DFT results

Task: estimate the SevenNet-0 (machine-learned potential) result for In4BSb5 (R3m).
Answer: frequency of the lowest Γ-point optical mode (negative values denote imaginary frequencies) 20.86 1/cm

Task: estimate the AM05 result for O16Sc5Sr4Y3 (#6) (remark: doubtful: it includes the strain energy of another functional's geometry).
Answer: enthalpy of mixing ΔH_mix from the Pnma end members SrY2O4 and SrSc2O4 17.03 meV/atom

Q: What does r²SCAN give for Ba2Sc2O5 (P4/mmm)?
A: The E_f is -3.4 eV/atom.

Task: estimate the r²SCAN result for BaHfO8V2 (#164).
Answer: mean atomic volume 17 A^3/atom

Task: estimate the r²SCAN result for Al2SrTe4 (#66).
Answer: theoretical density 4.547 g cm⁻³, average distance from each atom to its closest neighbor 2.753 angstrom, lattice parameter along the a axis 6.755 angstrom, unit-cell edge length b 11.86 angstrom, c 11.89 angstrom and mean distance between the tellurium site and the 2 closest atoms 2.636 angstrom

Q: What does rVV10 give for I2Lu2Pb (#166) ((0001) biaxial strain, ε = -1.5%) (remark: without LO-TO splitting)?
A: The maximum zone-center phonon frequency (no LO-TO splitting) is 137 1/cm.

Q: What does HSE06 give for AgPtZn2 (#47) (remark: doubtful: it includes the strain energy of another functional's geometry)?
A: The E_f is -0.4 eV/atom.

Task: estimate the r²SCAN result for S2SeSn4Te (#8).
Answer: polycrystalline transverse sound velocity 1.664 km/s and ΘD (elastic) 180.9 K